Computed values

Within DFT-HSE06, LaHf₂Hg₃In₆ (C2/m) is found to have a computed bandgap of 0.00 eV.

Within SCAN+rVV10, BaRh2Sn (R-3m) is found to have a N(E) within ~0.2 eV of E_F of 0.682 states/eV per atom and a mean Fermi speed of 4.664 10⁵ m/s.

Within rVV10, graphite (C) (P63/mmc) (+3.6% shear strain between [11-20] and [0001]) (remark: doubtful: the differences between the cells may be largely numerical noise or rounding; without LO-TO splitting) is found to have an ω_max(Γ) of 1560 1/cm. Experimentally, unstrained C (hexagonal graphite, P63/mmc) has a highest zone-centre phonon of 1588 cm⁻¹ (298 K, E1u mode, infrared-active, infrared reflectance).

KBa₂AgBr₆ (R3) was studied in DFT-PBEsol, where its low-frequency dielectric constant equals 7.1.

Within DFT-r2SCAN, W₂Se₅O (I4/mmm) is found to have a ρ_calc of 6.159 g cm⁻³, an average nearest-neighbor distance of 2.256 angstrom, a cell length a of 6.997 angstrom, a c-axis lattice parameter of 8.574 angstrom, a mean separation ⟨d⟩ between oxygen and its 2 closest neighbors of 1.911 angstrom and a mean separation ⟨d⟩ between selenium and its 2 closest neighbors of 2.463 angstrom.

Within DFT-HSE06, RuPtO₄ (Cmmm) (at 2 GPa) (remark: doubtful: the run may have ended in a false, metastable or unconverged electronic or spin state) is found to have a softest optical mode frequency at q = 0 (negative if unstable) of -1303 1/cm.

BaCuSn₃ (I4mm) was studied in PBEsol+D3, where its N(E) within ~0.2 eV of E_F equals 0.286 states/eV per atom.

HfTiTa₈Mo₂ (P1̄) was studied in WC, where its N(E) within ~0.4 eV of E_F equals 1.224 states/eV per atom.

chalcopyrite LiInTe₂ (+2.4% biaxial strain in the (110) plane, other dimensions held) was studied in DFT-PBEsol, where its low-frequency dielectric constant equals 10.2. As measured, unstrained LiInTe2 (tetragonal, I-42d) has a static permittivity of 7.9.

HfTi₂C₃ (P3̄m1) was studied in DFT-r2SCAN, where its computed bandgap equals 0.00 eV.

Within DFT-r2SCAN, MoW3O12 (Cm) (remark: doubtful: the cell and its end members may not have kept one structure) is found to have a ΔH_mix relative to WO₃ (P4̄21m) and MoO₃ (P4̄21m) of 1.893 meV atom⁻¹.

Within DFT-r2SCAN, Nb₂N (P4₂/mnm) is found to have a ρ_calc of 8.081 g cm⁻³, an average nearest-neighbor distance of 2.098 angstrom, a cell length a of 5.156 angstrom, a c-axis lattice parameter of 3.089 angstrom and a mean Nb-site bond distance (CN = 3) of 2.157 angstrom. When Nb2N (phase not stated) is measured, the density is 8.08 g/cm³.